Computed values

HgZn2S2Se (No. 156) | HSE06 | calculated widest gap near the Fermi level: 1.626 eV | calculated gap between filled and empty levels: 1.626 eV